Simulation summary

HSE06 gives Zn$_{2}$Pt$_{2}$La [P4/mmm, #123] a lowest optical-branch frequency at the BZ center (negative for an imaginary mode) of 77.66 cm^-1.

LDA predicts that B$_{2}$PAs [P$\bar{4}$m2, #115] (under 16 GPa) has a lowest optical-branch frequency at the BZ center (negative for an imaginary mode) of 245.6 cm^-1.

PBEsol predicts that Hf$_{3}$P$_{4}$ [R$\bar{3}$m, #166] (in the unit cell of Th$_{3}$P$_{4}$) has a lowest optical-branch frequency at the BZ center (negative for an imaginary mode) of -152.9 cm^-1.

PBEsol gives MgSrAu2Zn2 [P-3m1] a lowest optical-branch frequency at the BZ center (negative for an imaginary mode) of 54.93 cm^-1, a phonon-limited basal-plane resistivity at 300 K of 8.390 μΩ·cm, an EPC constant λ of 0.362 and a mean free path of electrons at 300 K of 11.34 nm.

PBEsol gives PdBa [R$\bar{3}$m, #166] (remark: doubtful) a lowest optical-branch frequency at the BZ center (negative for an imaginary mode) of 50.28 cm^-1, a phonon-limited basal-plane resistivity at 300 K of 39.64 μΩ·cm, an e-ph resistivity at 300 K (I ∥ c) of 38.70 μΩ·cm, an EPC constant λ of 0.132 and a mean free path of electrons at 300 K of 17.01 nm.

PET-MAD-S 1.6 (machine-learned potential) predicts that HgSn$_{2}$Pb$_{2}$Te$_{5}$ [Cm, #8] has a lowest optical-branch frequency at the BZ center (negative for an imaginary mode) of 14.85 cm^-1.

PBEsol gives Sr$_{2}$GeO$_{4}$ [Ama2, #40] ((010) biaxial strain, ε = -1%) a lowest optical-branch frequency at the BZ center (negative for an imaginary mode) of 78.86 cm^-1, an average high-frequency dielectric constant of 3.459 and a n$_{∞}$ (orientational average) of 1.860.

PBEsol gives Ag4TiTe3S [Cm] a lowest optical-branch frequency at the BZ center (negative for an imaginary mode) of 31.98 cm^-1.